Cu1 Ni4 Ti1 [F4̄3m] / MN12-L / electronic DOS in a window of about ±0.4 eV centered on the Fermi energy: 0.625 states/eV per atom
ordered Zn₀.₅Cd₀.₅WSe₄ [P2] / GGA-PBEsol / electronic DOS in a window of about ±0.4 eV centered on the Fermi energy: 0.425 states/eV per atom / energy relative to the composition-weighted average of ZnWSe₄ and CdWSe₄ in their Pnc2 forms: 3.432 meV per atom
Pt1 S6 Sn2 [C2/m] / rev-vdW-DF2 / hole conductivity effective mass (directional harmonic mean): 0.534 m_e
Cr1 Ir2 Rh1 [P4/mmm], neutral Rh vacancy (VRh), 32-atom cell, from the pure elements / BEEF-vdW (remark: doubtful: it includes the strain energy of another functional's geometry) / ΔEf: 2.62 eV
C6 Hf2 Ta3 V1 [C2/m] / GGA-PBEsol / bulk modulus B: 299 GPa
Ga4Al3As7 [P1] / GGA-PBEsol / theoretical maximum gap around the Fermi energy: 1.062 eV / theoretical ε(lowest unoccupied) − ε(highest occupied): 1.062 eV
delafossite ScCuO2 [R-3m], Rh substituting for Sc, 1 in 7 / PET-OMAD-S (machine-learned potential) / substitution energy: 7.38 eV
Au1 Cl4 K5 [C2/m] / HSE / a-axis length: 15.15 Å / unit cell dimension b: 4.533 Å / c lattice constant: 11.21 Å / density: 2.651 g/cc / mean nearest-neighbor separation: 3.165 Å / β angle of the conventional unit cell: 119.6 °
Ni6 Sn1 Zn1 [P6̄m2], neutral antisite Zn on the Ni sublattice (ZnNi) (site 2 of 2), 24-atom cell / HISS / electronic DOS in a window of about ±0.4 eV centered on the Fermi energy: 0.231 states/eV per atom / largest on-site spin moment: 0.928 μB
Co6ZrSi4 [P-6m2], neutral Co vacancy (12-fold site), 33-atom cell / HSE / electronic DOS in a window of about ±0.4 eV centered on the Fermi energy: 0.253 states/eV per atom
Ni6 Pt1 Zn2 [C2/m], (1 0 0)-oriented surface, 3.8 Å film / HISS / electronic DOS in a window of about ±0.2 eV centered on the Fermi energy: 0.191 states/eV per atom / spin polarization ratio near the Fermi energy: 2.83 % / largest on-site spin moment: 1.020 μB
tantalum dioxyfluoride (TaO₂F) [Imma], Ti-on-Ta substitution (TiTa), 1 in 8 / MACE-MPA-0 (machine-learned potential) / substitution energy: 1.31 eV